Task: estimate the r2SCAN+rVV10 result for TaSiTe [P4/nmm] (remark: doubtful: it includes the strain energy of another functional's geometry).
Answer: formation enthalpy -0.4 eV per atom

Q: What does DFT (r2SCAN) give for Au6 Cr1 Pd2 [C2/m] (remark: not the ground state)?
A: The magnetic moment per atom is 0.5 μ_B/atom.

Q: What does DFT (r2SCAN) give for Bi3 Ga4 Sb1 [P4̄3m]?
A: The ρ is 6.838 g/cm^3, the mean NN distance is 2.705 Å, the unit-cell edge length a is 6.296 Å, the mean bond length at the Sb site for 4-fold coordination is 2.684 Å and the mean bond length at the Bi site for 4-fold coordination is 2.740 Å.

Q: What does DFT (LDA) give for a Bi-on-Se substitution (site 3 of 5) in Hf2 S3 Se5 Sn2 [P3m1] (1-in-15 replacement) (remark: doubtful: the moment doesn't fit the electron count, so bands are partly filled on this k-mesh)?
A: The total spin moment ms of the cell is 0.738 μB and the maximum local spin moment is 0.161 μB.

Q: What does hybrid DFT (HSE06) give for the neutral Zn self-interstitial in Ca1 Rb2 Se4 Zn2 [C2/m] (supercell size: 36 atoms)?
A: The theoretical widest gap in the density of states around EF is 1.860 eV and the theoretical HOMO-LUMO gap is 1.860 eV.

Q: What does PET-MAD-S 1.6 (machine-learned potential) give for the Ir3 Pt1 (100) surface [I4/mmm] (film thickness 3.8 Å)?
A: The surface formation energy is 2.7 J m⁻².

Q: What does sX-LDA give for the (101) surface of Rb2OsO4 [I-42m] (5.1 Å film)?
A: The theoretical energy gap is 2.1 eV.

Task: estimate the hybrid DFT (HSE06) result for the (100) surface of InSn3 [I4/mmm] (4.7 Å film) (remark: doubtful).
Answer: mean density of states in a window of roughly ±0.2 eV centred on EF 0.377 states/eV per atom

Task: estimate the r2SCAN+D3(BJ)-ATM result for F6 Ir1 K2 [P3̄m1].
Answer: maximum local spin moment 0.603 μB

Q: What does SevenNet-l3i5 (machine-learned potential) give for the S2 Sn1 Sr1 (010) surface [Pmn2₁] (film thickness 11.8 Å)?
A: The surface formation energy is 0.3 J m⁻².

Task: estimate the DFT (r2SCAN) result for Cr1 Fe3 Nb2 [R3̄m].
Answer: mean density of states in a window of roughly ±0.4 eV centred on EF 1.265 states/eV per atom

Task: estimate the DFT (r2SCAN) result for a Fe-on-Ni substitution in Ba1 Ga2 Ni1 [Cmcm] (1-in-8 replacement).
Answer: unit-cell edge length a 4.096 Å, unit-cell parameter b 12.14 Å, cell parameter along the c axis 7.114 Å, average of the 6 shortest interatomic distances from the doping site 2.516 Å and relative change in volume per atom 0.805 %

Q: What does DFT (PBEsol) give for the (100) surface of LaRuPdSi2 [I-4m2] (6.2 Å film)?
A: The mean density of states in a window of roughly ±0.2 eV centred on EF is 0.723 states/eV per atom.

Task: estimate the PET-OMat-S (machine-learned potential) result for Mo3 Nb1 Ti2 [Amm2].
Answer: lowest optical phonon frequency at Γ (imaginary shown as negative) 126.7 cm^-1

Q: What does r2SCAN+rVV10+SOC give for a Se-on-P substitution (next to 4 Ga) in Ga2 In1 P2 Sb1 [Imm2] (1-in-10 replacement) (remark: doubtful: it includes the strain energy of another functional's geometry)?
A: The ΔE_sub is 0.4 eV.

Q: What does DFT (r2SCAN) give for the (110) surface of MgTiZn2 [Fm-3m] (6.7 Å film)?
A: The surface formation energy is 1.3 J m⁻².

Task: estimate the DFT (r2SCAN) result for a W-on-Mo substitution in Mo1 Pd6 Zn1 [P4/mmm] (1-in-4 replacement).
Answer: ΔE_sub 0.0 eV

Q: What does DFT (r2SCAN) give for the Au1 Cu2 Ni1 Sn2 (100) surface [C2/m] (film thickness 6.5 Å)?
A: The surface formation energy is 0.9 J m⁻².

Q: What does HSE12s give for a neutral In-on-Al antisite in Al3 As6 Ga1 In2 [P31m] (supercell size: 36 atoms)?
A: The theoretical widest gap in the density of states around EF is 1.676 eV and the theoretical HOMO-LUMO gap is 1.676 eV.

Q: What does DFT (LDA) give for the Ge1 Mn1 Zr1 (001) surface [I4/mmm] (film thickness 13.5 Å) (remark: doubtful)?
A: The E_vac − EF is 3.7 eV.

Q: What does r2SCANh give for Fr5RbH2Cl4 [Cm] (middle pair)?
A: The theoretical widest gap in the density of states around EF is 3.700 eV and the theoretical HOMO-LUMO gap is 3.700 eV.

Task: estimate the MS-B86bl result for Ni1 Se6 V2 [C2/m].
Answer: mean density of states in a window of roughly ±0.4 eV centred on EF 0.310 states/eV per atom

Q: What does DFT (r2SCAN) give for a neutral Ge vacancy defect (site 2 of 2) in As1 Ge5 La8 [I4̄] (supercell size: 28 atoms)?
A: The mean density of states in a window of roughly ±0.4 eV centred on EF is 0.791 states/eV per atom.

Task: estimate the HISS result for the Al3 As5 B1 In1 (112̄0) surface [R3m] (film thickness 7.9 Å).
Answer: theoretical smallest direct gap 2.016 eV

Task: estimate the hybrid DFT (HSE06) result for a Hf-on-Fe substitution in CuAl2-type FeGe₂ (1-in-8 replacement) (remark: doubtful).
Answer: total spin moment ms of the cell 14.02 μB

Task: estimate the DFT (r2SCAN) result for the Pd4 Ti4 Zn1 (001) surface [I4/mmm] (film thickness 7.6 Å).
Answer: surface formation energy 1.9 J m⁻²

Q: What does r2SCAN+rVV10 give for the Hf2 Ir1 Ta1 (110) surface [P4/mmm] (film thickness 9.2 Å)?
A: The mean density of states in a window of roughly ±0.2 eV centred on EF is 0.772 states/eV per atom.

Q: What does hybrid DFT (HSE06) give for a neutral Ta-on-Sr antisite in Ni1 O6 Sr2 Ta1 [I4/m] (40-atom cell, chemical potentials of the pure elements) (remark: doubtful: it includes the strain energy of another functional's geometry)?
A: The E_f is -1.3 eV.

Task: estimate the hybrid DFT (HSE06) result for an As-on-N substitution (site 3 of 3) in Ga1 Mg2 N4 P1 [Pmn2₁] (1-in-16 replacement).
Answer: theoretical widest gap in the density of states around EF 3.359 eV and theoretical HOMO-LUMO gap 3.359 eV

Q: What does DFT (PBEsol) give for a Si-on-O substitution in Al2 Ni1 O4 [I4₁/amd] (1-in-16 replacement)?
A: The ΔE_sub is 5.3 eV.

Task: estimate the rev-vdW-DF2 result for a two-dimensional crystal of Ca1 P1 S3 [C2/m] (2L).
Answer: mean NN distance 2.203 Å, height difference Δz between the highest and lowest atoms 9.943 Å and mean interlayer distance 6.554 Å

Q: What does DFT (PBEsol) give for Co2 Ga3 Mn1 [P4/mmm]?
A: The mean density of states in a window of roughly ±0.2 eV centred on EF is 0.429 states/eV per atom, the spin polarization around the Fermi energy is -6.25 %, the VRH shear modulus G is 78.81 GPa, the Hill Young's modulus EH is 205.7 GPa, the stiffness matrix element C11 is 289.6 GPa and the stiffness matrix element C12 is 107.3 GPa.